crystal & space group & method & result \\
\hline
VOHF & Pmn2_1 & r2SCAN & volume 9.4 Å^3/atom \\
NiAc2O4 & P4/nmm & r²SCAN+U+rVV10 & volume 15.3 Å^3/atom \\
KMn2O4 & P-1 & r²SCAN+U & formation enthalpy -1.97 eV/atom \\
Al3Mo2ErSi & Fmm2 & r2SCAN & volume 16.4 Å^3/atom \\
orthorhombic magnesium tin nitride & - & mBJ & computed difference between the lowest direct gap and the fundamental band gap in mBJ 0.00 eV \\
RhScY2Se6 & P2_1/c & r2SCAN & formation enthalpy -1.64 eV/atom \\
Co3Ba3O8 & P2_1 & r²SCAN+U & magnetization M 0.00 Bohr magnetons per atom \\
NaTlO2 & R-3m & r²SCAN+rVV10 & formation enthalpy -1.26 eV/atom \\
SnCs2I2Cl2 & Fmm2 & HSEsol & magnetization M 0.00 Bohr magnetons per atom \\
GaPb2Br6Cl & P1 & r²SCAN+rVV10 & formation enthalpy -1.06 eV/atom \\
TlLaSe2 & Amm2 & HSEsol & magnetization M 0.00 Bohr magnetons per atom \\
PbCa2I6 & P4_2/m & r2SCAN & magnetization M 0.00 Bohr magnetons per atom \\